First-principles data

CoIrNb (#194), uniaxial ε_[11-20] = +3.6%, ε_⊥ = 0; MS-PBEl; calculated band gap E_g: 0.00 eV